DFT results

Formula; System; Method; Remark; Polarization reversal barrier [meV per formula unit]; ΔE(reversed − initial), same dopant site occupancy [meV per formula unit]; P_sp (half the switching charge along c) [μC cm⁻²]
Mg-Hf co-doped wurtzite AlN with 8.33% Mg and 8.33% Hf on the cation sites; (0001) layer under equibiaxial strain of +1%, one Al40Mg4Hf4N48 special quasi-random cell, domain-wall-free polarity inversion through the h-BN-like layered structure; LDA; not checked against measurements; 223.7; 2.8; 118.8